compound & space group & case & theory & remark & highest zone-center phonon frequency [cm⁻¹] \\
\hline
Sc$_{3}$Sb$_{2}$Te & P$\bar{3}$m1, trigonal & - & DFT-HSE06 & without LO-TO splitting & 223 \\
LaNiSn$_{2}$Ge & I4mm, tetragonal & - & MACE-MPA-0 (machine-learned potential) & without LO-TO splitting & 243 \\
Cd$_{4}$GeS$_{5}$ & I4/mmm, tetragonal & - & PET-MAD-S 1.6 (machine-learned potential) & without LO-TO splitting & 263 \\
InSnSb & P6$_{3}$mc, hexagonal & - & PET-OMAD-S (machine-learned potential) & without LO-TO splitting & 129 \\
W$_{2}$Nb & Cmcm, orthorhombic & ε$_{biax}$ = +2.4% in the (100) plane, all other strains zero & PET-OMAD-S (machine-learned potential) & without LO-TO splitting & 224 \\
TaW$_{4}$Nb & P$\bar{3}$m1, trigonal & - & DFT-PBEsol & without LO-TO splitting & 263 \\
Sr$_{2}$HgO$_{2}$Br$_{2}$ & C2/m, monoclinic & - & MACE-MPA-0 (machine-learned potential) & without LO-TO splitting & 543 \\
ScNbGa & P4/nmm & - & DFT-PBEsol & without LO-TO splitting & 265 \\
ZrPd3B & Pm-3m & - & DFT-HSE06 & without LO-TO splitting & 481 \\
Rb$_{2}$InBi & Cmcm, orthorhombic & lattice parameters set to Rb$_{2}$AuBi values & DFT-r2SCAN & without LO-TO splitting & 134 \\
Cu$_{3}$Au$_{2}$Sn & C2/m, monoclinic & (010) biaxial strain, ε = -3% & DFT-HSE06 & without LO-TO splitting & 178 \\
La3Ga2 & I4/mmm & +1.5% biaxial strain in the (001) plane & HSEsol & without LO-TO splitting & 126 \\
Bi$_{3}$S$_{3}$O$_{2}$ & I4/mmm, tetragonal & uniaxial ε_[100] = +3%, ε$_{⊥}$ = 0 & r2SCAN+D3(BJ) & without LO-TO splitting & 520 \\
MgGeTeO$_{6}$ & P312, trigonal & - & DFT-r2SCAN & without LO-TO splitting & 715 \\
Hf2PdAg & P4/mmm & - & DFT-PBEsol & without LO-TO splitting & 135 \\
Hf$_{2}$ZrRh & P4/mmm, tetragonal & uniaxial [110] strain of +1.6% & PET-MAD-S 1.6 (machine-learned potential) & without LO-TO splitting & 154 \\
SrRhSn & P4/nmm & +3% uniaxial strain along [110], other dimensions held & DFT-r2SCAN & without LO-TO splitting & 181 \\
ZnGa$_{2}$Te$_{4}$ & P$\bar{4}$2m, tetragonal & - & DFT-r2SCAN & without LO-TO splitting & 228 \\
KIrS$_{2}$ & R3m, rhombohedral & uniaxial ε_[0001] = +3%, ε$_{⊥}$ = 0 & DFT-HSE06 & without LO-TO splitting & 343 \\
TiRuNi$_{2}$ & P4/mmm, tetragonal & - & DFT-HSE06 & without LO-TO splitting & 271 \\
In$_{2}$S$_{2}$Se & Imm2, orthorhombic & - & BEEF-vdW & without LO-TO splitting & 278 \\
CaHgF$_{4}$ & P4/mmm, tetragonal & - & DFT-PBEsol & without LO-TO splitting & 375 \\
PbCd$_{2}$S$_{2}$Se & Cmc2$_{1}$, orthorhombic & - & DFT-PBEsol & without LO-TO splitting & 289 \\
Sc6SiGeC2 & Fm-3m & +0.8% biaxial strain in the (001) plane & DFT-PBEsol & without LO-TO splitting & 592 \\
Ga$_{5}$N$_{2}$As$_{3}$ & I$\bar{4}$m2, tetragonal & - & DFT-PBEsol & without LO-TO splitting & 479 \\
Sr6S5Se & C2/m & +2.25% biaxial strain in the (001) plane & MACE-MPA-0 (machine-learned potential) & without LO-TO splitting & 209 \\
alpha-NaFeO2-type SrHfN$_{2}$ & R$\bar{3}$m, rhombohedral & - & DFT-r2SCAN & without LO-TO splitting & 619 \\
Hf6O & P-31m & - & PET-OMAD-S (machine-learned potential) & without LO-TO splitting & 395 \\
Ba$_{2}$BiNbO$_{6}$ & R$\bar{3}$, rhombohedral & (0001) biaxial strain, ε = -1% & DFT-r2SCAN & without LO-TO splitting & 765 \\
CsYCdSe3 & Cmcm & - & DFT-r2SCAN & without LO-TO splitting & 216 \\
HfZrSn$_{2}$S$_{8}$ & I$\bar{4}$m2, tetragonal & - & MACE-MPA-0 (machine-learned potential) & without LO-TO splitting & 416 \\
AgIn2PSe2 & I-4m2 & +1% biaxial strain in the (001) plane & DFT-PBEsol & without LO-TO splitting & 305 \\